r²SCAN predicts that NaAcOsO6 in P312 has a volume of 14.9 A^3/atom.
r2SCAN+rVV10 predicts that CoTh2Br2 in C2/m has a mean atoms-in-molecules (AIM) charge on Co of -1.80 e, a mean atoms-in-molecules (AIM) charge on Th of 1.60 e and a mean atoms-in-molecules (AIM) charge on Br of -0.70 e.
r²SCAN gives ScAg8 in I4/mmm a mean atoms-in-molecules (AIM) charge on Sc of 1.63 e and a mean atoms-in-molecules (AIM) charge on Ag of -0.20 e.
r²SCAN predicts that Ti4CoRh in P4/mmm has a ρλ along the worst axis of 42.1 ×10⁻¹⁶ Ω m².